Calculated properties

| Formula | Symmetry | System | Method | Remark | Result | experimental value |
|---|---|---|---|---|---|---|
| V4C2GaSn | P-6m2 | - | MACE-MPA-0 (machine-learned potential) | - | second-order elastic constant C44 85.88 GPa; Hill-averaged Poisson ratio 0.272; polycrystalline longitudinal elastic wave velocity v_l 6.444 km/s; shear sound speed (polycrystalline) 3.605 km/s; Debye temperature from elastic constants 510.9 K | - |
| tetragonal Ba4 Cu1 O5 | I4/m | constrained to the Ca4CuO5 lattice | hybrid DFT (HSE06) | - | magnetic moment per atom 0.10 μB per atom | - |
| cubic La3 Ru1 Sn1 | Pm-3m | - | DFT-PBEsol | - | average volume per atom 30.9 Å³ per atom | - |
| rhombohedral S7 Se1 Sn3 Ti1 | R3m | -2% [0001] uniaxial strain | DFT (r2SCAN) | - | computed minimum vertical band gap 0.743 eV | - |
| cubic F1 Mg6 N1 Si1 Sn1 | F-43m | -1.6% [111] uniaxial strain | revTPSS | - | E_strain 1.718 meV per atom; uniaxial tensile stress (negative in compression) -1.823 GPa | - |
| C54 TiSi2 | Fddd | +2.25% shear strain between [100] and [001] | PET-OMat-S (machine-learned potential) | - | E_strain 2.340 meV per atom; shear stress σ_s 2.326 GPa | - |
| hexagonal Cu1 Fe1 Si1 | P6_3/mmc | - | DFT (LDA) | not the ground state | magnetic moment per atom 0.32 μB per atom | - |
| rhombohedral Ca1 Cl1 Cs1 O6 Sr1 | R3 | - | hybrid DFT (HSE06) | doubtful | m_h* (harmonic average over directions) 5.636 mₑ | - |
| ZrCoNiZn | F222 | +3% biaxial strain in the (110) plane, other dimensions held | DFT (LDA) | - | mean density of states in a window of roughly ±0.2 eV centred on E_F 0.680 states/eV per atom; average v_F 3.198 10⁵ m/s | - |
| rhombohedral V2O3 | - | +2% [11-20] uniaxial strain | DFT (r2SCAN) | - | c 13.95 Å; volumetric mass density 4.938 g cm⁻³; average nearest-neighbor distance 1.960 Å; distance from oxygen to the closest atom in its first coordination shell 1.955 Å; first-shell O bond distance (max.) 2.081 Å; mean transverse normal strain -0.871 % | unstrained V2O3 (R-3c): density 4.87 g/cm³ (293 K); unstrained V2O3 (corundum, R-3c): c = 14.002 Å (298 K) |
| hexagonal As1 Ca1 | P-62m | +1% [0001] uniaxial strain | DFT (r2SCAN) | doubtful: the gap is so narrow that the bands may be crossed or inverted | computed band gap E_g 0.03 eV | - |
| ludlockite PbFe4As10O22 | - | - | hybrid DFT (HSE06) | not the ground state | computed band gap E_g 2.48 eV | - |